Formula	Case	Theory	Remark	Result
isolated slab with 5 metal-atom layers built from bulk ferroelectric Pca21 HfO₂ in the (111) orientation	polar axis c, at -1.5% biaxial strain, with 1 × (OH⁻ added on the positive face and H⁺ added on the negative face) per 44 Å² cell	PBEsol on r2SCAN+rVV10 geometries	not checked against measurements	surface formation energy (mean of both faces, relative to the equally strained crystal and free H2O at 0 K) 0.90 J m-2; energy relative to the bulk monoclinic (P21/c) phase without strain and free H2O at 0 K 325.9 meV per cation; excess energy of the equally strained parent bulk over the zero-strain bulk monoclinic polymorph (P21/c) 80.0 meV per cation; ΔE per surface charge pair added by H₂O uptake, vs. the bare slab (negative if favorable) -2.505 eV
CH₃CH(CH₃)NH₂* on Ni/Si-terminated NiSi(111)	-	detailed balance with unit sticking on optB88-vdW//rev-vdW-DF2	the same calculation in rev-vdW-DF2 missed its lab check on binding energies	log10 of the rate constant for desorption in s⁻¹ at 200 °C 1.2; log10 of the rate constant for desorption in s⁻¹ at 300 °C 3.9; log10 of the rate constant for desorption in s⁻¹ at 400 °C 5.8
a-Si₃N₄ with 4.3 NH₂/nm² and 4.3 NH/nm²	HfCl4 adsorbed on a full inhibitor layer of CF3COOH (bound by CF3COOH + NH2* → C2O2F3* + NH3; 3.4 per nm²), less one molecule per cell,, 1.16 nm² cell	r2SCAN+rVV10	not checked against measurements; one patch of a glass that a learned potential made; the slab has a lower form	energy change on adsorption of the intact molecule (negative if bound) -1.03 eV
the gas-phase reaction Hf(OMe)3(OEt) → Hf(OH)(OMe)3 + C2H4	-	PBE0-D3(BJ)	not checked against measurements	ΔH‡_298K for a single step 271.4 kJ/mol; molar entropy of activation for one step at 298 K and 1 bar 7 J/(mol K)
the aqueous cleavage of the Sn-O bond of Sn(OH)3-OIn(OH)2(H2O) (a cluster model of an oxide of In, Ga, Zn or Sn, such as IGZO or ITO) by oxalic acid	3 further explicit waters, etchant at 1 mol/L, a path on which the metal first binds the new group	r2SCAN-D4/SMD//B3LYP-D4	this method missed its lab check; the vibrations don't confirm a saddle; includes the metal's uptake of water; the metal may hold too few waters; forms with a further bridge, which can be much lower, were left out	Gibbs free energy change at 25 °C from the separated reactants to transition state 1 (Sn-O bond-forming step) -20.5 kJ/mol
the reactant complex of the gas-phase reaction MoO2Br2 + SiF(OH)(OSiH3)2 → MoO2(OSiF(OSiH3)2)Br + HBr	singlet; second reactant: a molecular model of a silanol beside a fluoride; surface modeled: silica	r2SCAN-D4//ωB97X-D3(BJ)	not checked against measurements	H − H(separated reactants) at 298 K -36.3 kJ/mol
gaseous SnMe3(NH2)	name: amidotrimethyltin	ωB97M-V without VV10//ωB97X-D3(BJ)	not checked against measurements	orientationally averaged static electronic polarizability 13.2 Å^3
m-Hf₀.₅Zr₀.₅O₂ (1̄01) slab in vacuum (P21/c, 8 cation layers)	Hf and Zr in alternate planes, with 3 × (O replaced by NH) on each face per 35 Å² cell	r2SCAN+rVV10	not checked against measurements	surface formation energy (mean of both faces, relative to the crystal and free NH3 and H2O at 0 K) 3.10 J m-2; excess energy over the bulk monoclinic (P21/c) polymorph and free NH₃ and H₂O molecules at 0 K 848.1 meV per cation; substitution energy relative to the clean slab, per O replaced by NH, with NH₃ as reactant and H₂O as by-product (negative if exothermic) 1.003 eV
amorphous Ga₂O₃	O atom (bonded to 3 Ga; 2.88 Å from the defect) at interstitial H (charge -1; as H on metal; nearest metals Ga at 1.5 Å, Ga at 3.0 Å, Ga at 3.1 Å, Ga at 3.1 Å and Ga at 3.2 Å)	LAK on r2SCAN geometries	such values missed their lab check; a learned potential made the glass; usually not the lowest form at this charge	C_Q (e²qQ/h) of ¹⁷O 6.27 MHz
the gas-phase reaction SnBr4 + H2O → SnBr3(OH) + HBr	-	transition-state theory on r2SCAN-D4//PBE0-D3(BJ)	not checked against measurements; the saddle lies below the separated products; the barrier from the reactants' complex may be much higher	common logarithm of the pseudo-unimolecular rate constant in s⁻¹ at 200 °C with the co-reactant at 100 Pa -3.6; common logarithm of the pseudo-unimolecular rate constant in s⁻¹ at 300 °C with the co-reactant at 100 Pa -2.3; common logarithm of the pseudo-unimolecular rate constant in s⁻¹ at 400 °C with the co-reactant at 100 Pa -1.5
polar orthorhombic (Pca21) HfO₂ with Y on 6.25% of the cation sites and Ta on 6.25% of the cation sites	stress-free, one quasi-random Hf28Y2Ta2O64 cell, uniform polarization reversal with the polar and spacer layers swapping roles	DFT-PBEsol	not checked against measurements	reaction energy of polarization switching, E_final − E_initial, without dopant rearrangement -1.6 meV per formula unit; ½ΔP on switching, c-axis component 53.9 μC/cm²
clean Mo(110) vs. amorphous SiO₂ with 4.1 OH/nm²	initial uptake of GaCl3 after the inhibitor aniline (100 Pa; a full layer wherever it stays), precursor at 10 Pa	transition-state theory on r2SCAN+rVV10 (no better than guessing on published processes)	this method missed its lab check on sticking probabilities; first steps on ideal surfaces, not a film's selectivity; one patch of a glass that a learned potential made; the limits are for a further step that takes 1 s or no time; the slab has a lower form; this approach missed its lab check on selectivity; uptake on Mo(110) is rough	lower bound on log10(r_uptake on Mo(110) / r_uptake on SiO₂) at 250 °C -8.0; lower bound on log10(r_uptake on Mo(110) / r_uptake on SiO₂) at 350 °C -8.5; upper bound on log10 of the uptake-rate ratio, Mo(110) to SiO₂, at 250 °C 0.1; upper bound on log10 of the uptake-rate ratio, Mo(110) to SiO₂, at 350 °C 0.4
gas-phase oxidative addition IrCp(CO) + NH3 → IrH(NH2)Cp(CO)	-	ωB97X-D3(BJ)	-	N···H separation in the product after cleavage of this bond 2.43 Å; MBO(N···H) for the cleaved bond in the product 0.02; interatomic distance R(Ir-N) of the newly created bond in the product 2.05 Å; Mayer bond index for the Ir-N bond formed in the product 0.83; interatomic distance R(Ir-H) of the newly created bond in the product 1.58 Å; Mayer bond index for the Ir-H bond formed in the product 0.87
bare W(110) slab	tetrakis(dimethylamido)hafnium adsorbed on a full inhibitor layer of C6H6 (bound by C6H6 → C6H5* + ½ H2; 2.7 per nm²), less one molecule per cell,, 1.48 nm² cell	r2SCAN+rVV10	-	nearest-neighbor distance from the molecule's N to surface W 2.27 Å; h(Hf) of the precursor above the uppermost heavy atom of the unperturbed layer 1.2 Å; net molecular charge in the adsorbed state (Bader partitioning) -0.09 e
TiO₂ in the rutile structure with Al on 2 of the Ti sites and 1 O site left vacant in 8 formula units	lowest arrangement found, (001) film at 0% biaxial strain, space group Cm, the ideal rutile cell's axes a ≤ b	DFT-PBEsol	the same calculation in PBEsol on the r2SCAN+rVV10 structure missed its lab check	electronic contribution to the permittivity along a 5.51; high-frequency relative permittivity ε∞ in the b direction 5.51; high-frequency dielectric constant along c 6.46
polar orthorhombic ZrO₂ (space group 29) with a cation-site Ce fraction of 6.25%	clamped to the polar phase's (001) plane at -2% biaxial strain, in its own lowest orientation, one quasi-random Zr30Ce2O64 cell	DFT (LDA)	not checked against measurements	smallest pseudocubic lattice constant 4.942 Å; intermediate pseudocubic lattice constant 5.124 Å; long-axis lattice parameter of the pseudocubic cell 5.252 Å
amorphous Ga-Zn oxide (Ga:Zn = 5:1)	Ga atom (bonded to 4 O; 3.67 Å from the defect) at an O vacancy (charge 0; the missing O was bonded to 3 Ga; nearest metals Ga at 1.5 Å, Ga at 1.6 Å, Ga at 2.2 Å, Ga at 3.4 Å and Ga at 3.7 Å)	DFT (r2SCAN)	such values missed their lab check; a learned potential made the glass	C_Q(⁷¹Ga) -17.5 MHz; EFG asymmetry parameter η 0.62
Si₀.₅Ge₀.₅(100) (2×1) reconstruction with one Cl on each atom of the dimers	etch step (*Si)SiCl3 + *Ge-Cl → *Si-*Ge + SiCl4(g), where the two that stay were already bonded before the step (SiCl4 leaving, with a neighbour's Cl; once the site has reacted with 2 HCl), 1.22 nm² cell	r2SCAN+rVV10	this method missed its lab check on desorption; includes the strain of a crowded layer; one random arrangement of the alloy	E_rxn to the isolated products 0.53 eV; E_des of the gaseous product 0.23 eV
a-In-Ga-O (cation ratio In:Ga = 1:1)	O atom (bonded to 2 In; 3.74 Å from the defect) at an O vacancy holding one H (charge +1; as H on metal; the missing O was bonded to 3 In; nearest metals In at 2.0 Å, In at 2.1 Å, In at 2.5 Å, Ga at 3.2 Å and In at 3.5 Å)	DFT (r2SCAN)	not checked against measurements; a learned potential made the glass; without the cell's charged background, about 0.2 eV higher per unit of positive charge; with the core hole its sign may differ	O 1s XPS binding energy shift (initial-state approximation) referenced to the mean of all O sites in the defect-free film -1.07 eV; initial-state O 1s core-level binding energy shift relative to the same atom in the defect-free structure 0.02 eV
bare Cu(111)	ordered monolayer of the amine C18H39N (R-NH2 → RNH2*, R = octadecyl), 4.55 molecules per nm², 1 per cell	r2SCAN+rVV10 on rev-vdW-DF2 geometries	this kind of calculation missed its lab check; such changes were mostly too negative	ΔΦ -2.89 eV
amorphous InGaZnO4 of low density (5.24 g/cm³)	O atom (bonded to 1 In and 2 Ga; 2.38 Å from the defect) at an O vacancy holding one H (charge +1; as H on metal; the missing O was bonded to 2 In, 1 Ga and 1 Zn; nearest metals Ga at 1.8 Å, Zn at 2.0 Å, In at 2.5 Å, In at 3.1 Å and In at 3.7 Å)	HSE06 on r2SCAN geometries	such values missed their lab check; a learned potential made the glass	C_Q (e²qQ/h) of ¹⁷O 4.50 MHz
gas-phase EI fragmentation pathway SiCl₃(O₂CH) + e⁻ → SiCl₂(O₂CH) + Cl⁺ + 2e⁻	-	PBE0-D3(BJ)//ωB97X-D3(BJ)	not checked against measurements	thermodynamic threshold (T = 0 K) 17.61 eV
Cl-terminated Ge(100)-(2×1), one Cl per dimer atom	etch step (*Ge)2GeCl2 + Cl(g) → (*Ge)GeCl3 + *Ge• (Cl• breaking the Ge-Ge back bond; once the site has reacted with 1 Cl2), 1.28 nm² cell	r2SCAN+rVV10	includes the strain of a crowded layer; the path was followed in a higher electronic state	length of the Ge–Cl bond formed in the reaction, in the product geometry 2.16 Å
SiO* + * → O* + Si* on Ir(111), with * a surface site	-	optB88-vdW//rev-vdW-DF2	the same calculation in rev-vdW-DF2 missed its lab check	forward activation barrier from the adsorbed reactant 1.35 eV; transition-state level on the energy profile, with the gas-phase reactant as zero -1.51 eV
hydroxylated α-Al2O3(0001), with 15.3 bridging OH per nm²	reaction O-SiMe3* + ZnEt2 → O-ZnEt* + SiMe3Et (inhibitor's displacement; following O-H* + SiMe3(NMe2) → O-SiMe3* + HNMe2; the grafted Si is bonded to one O of the surface), 1.37 nm² cell	transition-state theory on HSE06-D3(BJ)//r2SCAN+rVV10	not checked against measurements; a lower path may exist	log10 of the rate constant in s⁻¹ from the adsorbed state at 100 °C -38.4; log10 of the rate constant in s⁻¹ from the adsorbed state at 200 °C -27.5; log10 of the rate constant in s⁻¹ from the adsorbed state at 300 °C -20.4; log10 of the rate constant in s⁻¹ from the adsorbed state at 400 °C -15.4
first transition state in the aqueous cleavage of the Sn-O bond of Sn(OH)3-OSn(OH)2CH3 (a cluster model of a tin-oxo resist) by HF with H3O⁺	3 further explicit waters, etchant at 1 mol/L, its parts already together, a path on which the metal first binds the new group; at this point: Sn-F forms	B3LYP-D4/C-PCM	-	Sn-O bond distance (bond to the leaving group) 1.960 Å; magnitude of the unstable-mode frequency 83 cm^-1; d(Sn–F) of the forming bond 3.017 Å; forming bond–leaving group bond angle 75 degrees
InP(001)-(2×2), H-covered	reaction Ga(CH3)3(g) + H* → Ga(CH3)2* + CH4(g) (exchange with a surface group; the molecule's C atom bonds to the surface group's H atom, and the rest of the molecule stays on the surface) at a surface P atom, one H on each dimer, 1.39 nm² cell	ωB97M-V//r2SCAN+rVV10	not checked against measurements	adsorption energy of the reactant before it reacts (negative values mean binding) -0.96 eV; energy of the separated products relative to the separated reactants -0.99 eV; E(adsorbed products) − E(separated reactants), before desorption -1.20 eV; product desorption energy 0.22 eV
two-atom system of uncharged Ca and Br in free space	lowest electronic state found, relative to the separate atoms	scalar-relativistic r2SCAN	not checked against measurements	interatomic potential at 0.25 Å 7675.3 eV; interatomic potential at 0.3 Å 5002.8 eV; interatomic potential at 0.35 Å 3456.9 eV; interatomic potential at 0.4 Å 2484.2 eV; interatomic potential at 0.45 Å 1764.4 eV; interatomic potential at 0.5 Å 1272.0 eV
4H-silicon carbide	N at an interstitial site complexed with H at an interstitial site, 4H polytype, charge 0, Cs symmetry, local vibrational mode: the 6th highest of 8	DFT (r2SCAN)	may lie within the host's longitudinal optical band	harmonic vibrational wavenumber 992 cm^-1; harmonic frequency with ¹³C replacing one ¹²C atom 1.09 Å from the defect's H 970 cm^-1
the reaction AlF* + H* → Al* + HF* on Al-terminated RuAl(100)	-	optB88-vdW//rev-vdW-DF2	the same calculation in rev-vdW-DF2 missed its lab check; a lower path, on which other bonds change too, may exist; a lower minimum lies just before the saddle	transition-state energy relative to the separately adsorbed reactants 2.58 eV
[ZrF₃(OH)₂(H₂O)]- in aqueous media	octahedral, singlet	B3LYP-D4/C-PCM with no outer waters	-	bond distance d(O–H) for the H with the most positive atomic charge 0.971 Å; zero-point energy (ZPE) 137.1 kJ/mol; CN(Zr) 6
gaseous CI4	name: tetraiodomethane	ωB97M-V without VV10//ωB97X-D3(BJ)	not checked against measurements	orientationally averaged static electronic polarizability 21.7 Å^3